Calculated properties

crystal, case, theory, remark, O K-edge absorption onset shift relative to the same atom without the defect [eV], O K-edge XAS spectral centroid relative to that of the same atom in the absence of the defect [eV]
amorphous In-Zn-O with In:Zn = 2:1, "O atom (neighbours In at 2.09 Å (which has 5 O), In at 2.15 Å (6 O), In at 2.18 Å (5 O), In at 2.31 Å (6 O); 2.48 Å from the defect) at an O vacancy (charge +2; the missing O was bonded to 4 In; nearest metals In at 2.1 Å, In at 2.3 Å, In at 2.5 Å, In at 2.6 Å and In at 3.3 Å)", r2SCAN with half a core hole, such values missed their lab check; a learned potential made the glass, -0.36, -0.21
amorphous Ga-Zn-O with Ga:Zn = 1:5, "O atom (neighbours Zn at 1.82 Å (which has 3 O), Zn at 2.00 Å (4 O), Zn at 2.06 Å (4 O), Zn at 2.16 Å (4 O); 2.46 Å from the defect) at an O vacancy (charge +2; the missing O was bonded to 4 Zn; nearest metals Zn at 2.1 Å, Zn at 2.3 Å, Zn at 2.3 Å, Zn at 2.4 Å and Zn at 2.9 Å)", r2SCAN with half a core hole, such values missed their lab check; a learned potential made the glass, -0.57, -0.15
amorphous Ga-Zn oxide (Ga:Zn = 5:1), "O atom (of a hydroxyl; neighbours Ga at 1.84 Å (which has 4 O), Ga at 1.89 Å (5 O); H at 1.044 Å; 1.04 Å from the defect) at interstitial H (charge +1; as a hydroxyl; nearest metals Ga at 2.3 Å, Ga at 2.4 Å, Zn at 2.4 Å, Ga at 2.7 Å and Ga at 2.8 Å)", r2SCAN with a full core hole, such values missed their lab check; a learned potential made the glass, 1.53, 1.43
amorphous In-Zn-O with In:Zn = 1:5, "O atom (neighbours Zn at 1.91 Å (which has 2 O), Zn at 2.00 Å (4 O), Zn at 2.09 Å (4 O), In at 2.24 Å (6 O); 2.84 Å from the defect) at an O vacancy (charge 0; the missing O was bonded to 1 In and 3 Zn; nearest metals Zn at 1.3 Å, Zn at 1.5 Å, Zn at 2.1 Å, In at 2.6 Å and In at 3.4 Å)", r2SCAN with half a core hole, such values missed their lab check; a learned potential made the glass; includes a lasting rearrangement of the glass, -0.19, -0.28
a-In2O3, "O atom (neighbours In at 2.07 Å (which has 5 O), In at 2.12 Å (6 O), In at 2.15 Å (6 O); 2.21 Å from the defect) at an O vacancy (charge +2; the missing O was bonded to 3 In; nearest metals In at 2.0 Å, In at 2.1 Å, In at 2.2 Å, In at 3.4 Å and In at 3.6 Å)", LAK with a full core hole on r2SCAN geometries, such values missed their lab check; a learned potential made the glass, -0.15, -0.21
amorphous In-Ga-O with In:Ga = 1:2, "O atom (neighbours Ga at 1.91 Å (which has 4 O), Ga at 1.92 Å (5 O), In at 2.18 Å (6 O); 3.41 Å from the defect) at an O vacancy (charge +2; the missing O was bonded to 4 In; nearest metals In at 2.0 Å, In at 2.2 Å, In at 2.5 Å, Ga at 3.2 Å and In at 3.5 Å)", r2SCAN with half a core hole, such values missed their lab check; a learned potential made the glass; includes a lasting rearrangement of the glass, -0.33, -0.34
low-density a-InGaZnO4 (ρ = 4.75 g/cm³), "O atom (neighbours Ga at 1.84 Å (which has 4 O), In at 2.09 Å (4 O), In at 2.14 Å (5 O); 2.75 Å from the defect) at an O vacancy (charge +2; the missing O was bonded to 2 In and 1 Ga; nearest metals In at 2.1 Å, In at 2.3 Å, Ga at 2.7 Å, Ga at 3.3 Å and Ga at 3.9 Å)", r2SCAN with half a core hole, such values missed their lab check; a learned potential made the glass, -0.60, -0.19
a-In–Ga–Zn–O with cation ratio In:Ga:Zn = 2:1:3, "O atom (neighbours In at 2.00 Å (which has 6 O), In at 2.10 Å (6 O), In at 2.10 Å (5 O); 3.4 Å from the defect) at an O vacancy (charge 0; the missing O was bonded to 2 In and 2 Zn; nearest metals Zn at 1.6 Å, In at 1.7 Å, In at 2.4 Å, Zn at 2.4 Å and Zn at 3.7 Å)", LAK with a full core hole on r2SCAN geometries, such values missed their lab check; a learned potential made the glass, -0.35, -0.01